crystal; space group; system; functional; remark; result
a bilayer of ZrSSe (Se-Zr-S from the bottom) on GaSe in AbbA BcA stacking; -; sites lettered from the bottom, anions in capitals, strained to a common lattice; HSE06 on r2SCAN+rVV10 geometries; not checked against measurements; theoretical band gap 1.22 eV
Mg on C(111) diamond fully capped with H (one per top C atom), single-adatom limit; -; -; r2SCAN+rVV10; -; "minimum adatom–H distance at the TS of the lowest-barrier hop 3.20 Å; z_TS − z_top(clean) for the lowest-barrier hop 2.99 Å; net atomic charge from Bader analysis at the saddle of the easiest hop 0.04 e; abs(μ_spin) on the adatom (Hirshfeld, easiest-hop saddle) 0.00 μB"
Si on Al's site with added H near the interface of amorphous Al2O3 on amorphous InGaZnO4; -; 0.9 Å into the amorphous Al2O3 from interface 1; hybrid DFT (HSE06); "one site in one model; the passivant doesn't stay bonded at the defect; not checked against measurements"; passivation energy with respect to molecular H2 for E_F at midgap of amorphous InGaZnO4 (exothermic < 0) -1.97 eV
protolytic elimination of HCl from RuCl2(CO)3 + HCOOH to form Ru(HCOO)Cl(CO)3 in the gas phase; -; -; r2SCAN-D4//ωB97X-D3(BJ); the same calculation in ωB97M-V missed its lab check on activation energies; enthalpic barrier at 298 K from infinitely separated reactants along the singlet reaction path -41.6 kJ/mol
bixbyite diindium trioxide; Ia-3; N at the O position, total magnetic moment 0 μB for q = +5 and 1 μB for q = +4; HISS; "it has rearranged away from the named sites; an unsure charge correction; the same atoms are lower as another defect; such barriers missed their lab check, and real ones can be far lower"; Marcus barrier for electron capture in charge state +5 0.34 eV
reconstructed bare monoclinic HfO2(001) with O then replaced by 2 F at 5.7 per nm²; -; recoil ejection of HfF from the surface, outward normal recoil of the whole HfF group, 3 Hf-O and 3 Hf-F bonds to the surface, Hf 1.69 Å below the highest atom, 1.06 nm² cell at 0 K; RPBE on r2SCAN geometries; not checked against measurements; energy required to fully detach neutral HfF without re-optimisation of either fragment 18.16 eV
CH2CCH2 adsorbate on NiAl(100), Al-terminated; -; -; optB88-vdW//rev-vdW-DF2; the same calculation in rev-vdW-DF2 missed its lab check; "adsorption energy E_ads (negative = bound) -2.85 eV; E_f (vs. CH4(g), H2(g)) 1.80 eV"
SiGe oxide etching by acid hydrolysis with H3O⁺(aq) (cluster Ge(OH)3-OSiH3, Ge-O bond broken); -; 1 M etchant, no further explicit water, associative path; LC-ωPBE-D3(BJ)/SMD//B3LYP-D4; "this method missed its lab check; with so few waters the separated reactants lie too high, so the etchant seems too reactive"; "Gibbs energy change ΔG for forming the prereaction complex from the separated reactants at 25 °C -5.0 kJ/mol; Gibbs free energy of the first transition state (Ge-O bond formation and H transfer) relative to the separated reactants at 25 °C 55.6 kJ/mol; G(adduct intermediate) − G(separated reactants) at 25 °C 15.0 kJ/mol; ΔG_PC relative to isolated reactants (T = 25 °C) 16.6 kJ/mol"